First-principles data

(cyclopentadienyl)trimethoxohafnium adsorbed on a full inhibitor layer of (dimethylamino)trimethylsilane (bound by SiMe3(NMe2) + H* → SiC3H9* + C2H7N; 2.5 per nm²) on amorphous HfO2 with 6.7 OH per nm² (1.19 nm² cell, gas at 10 Pa) was studied in transition-state theory on ωB97M-V//r²SCAN+rVV10 (remark: not checked against measurements; one patch of a glass that a learned potential made; with estimated vibrations), where its log10 of the equilibrium site occupancy (fraction of sites) by the intact molecule at 250 °C, neglecting reactions equals -5.5. Within transition-state theory on r²SCAN+rVV10, H2 adsorbed on a full inhibitor layer of (dimethylamino)dimethyl(octyl)silane (bound by SiMe2(nOct)(NMe2) + H* → SiC10H23* + C2H7N; 0.7 per nm²) on methylated a-SiO2 representing SiOCH, with surface densities of 2.8 nm⁻² for Si-CH3 and 1.4 nm⁻² for OH (lateral cell area 1.45 nm², under 10 Pa of gas) (remark: this method missed its lab check on layers' densities and losses; one patch of a glass that a learned potential made; the slab may have a lower form) is found to have a log10 of the equilibrium site occupancy (fraction of sites) by the intact molecule at 250 °C, neglecting reactions of -7.9. Bis(ethylcyclopentadienyl)ruthenium adsorbed on a full inhibitor layer of (diethylamino)trimethylsilane (bound by SiMe3(NEt2) → SiC7H18N* + ½ H2; 1.9 per nm²) on bare ruthenium(0001) (lateral cell area 1.57 nm², under 10 Pa of gas) was studied in transition-state theory on r²SCAN+rVV10 (remark: not checked against measurements; with estimated vibrations), where its log10 of the equilibrium site occupancy (fraction of sites) by the intact molecule at 250 °C, neglecting reactions equals -8.8. Mo(CO)6 adsorbed on a full inhibitor layer of isopropanol (bound by iPrOH → C3H7O* + ½ H2; 5.0 per nm²), less one molecule per cell, on bare TiN(100) (1.78 nm² cell, gas at 10 Pa) was studied in transition-state theory on rev-vdW-DF2//r²SCAN+rVV10 (remark: not checked against measurements; with estimated vibrations), where its log10 of the equilibrium site occupancy (fraction of sites) by the intact molecule at 250 °C, neglecting reactions equals -14.4.